{"formula": "Pt(111) on TaN-ended TaN(10−11) (tungsten carbide structure)", "xc": "r2SCAN+rVV10", "remark": "this method failed its lab check", "separation work [J/m2]": 3.65, "work of adhesion (limited to the metal's work of cohesion) [J/m2]": 3.65, "Young–Dupré contact angle [deg]": 43}